crystal  space group  functional  result  lab value
3R-MoS2  R3m  r2SCAN+D4  density 4.89 g/cm³; energy above competing phases -256 meV/atom  density 5.0098 g/cm³ (3R, single crystal)
trigonal TiNbMo  P3m1  r²SCAN  density 7.85 g/cm³; energy above competing phases -12 meV/atom; cohesive energy 5.66 eV/atom; states at Fermi level 1.11 per eV per atom  -